First-principles data

compound & method & remark & density of the insulating layer [g/cm3] & ion-clamped dielectric constant of the insulator \\
\hline
GaN with an a-Ti0.6Pr0.4O1.8 overlayer & r²SCAN & a learned potential made the glass & 4.848 & 4.347 \\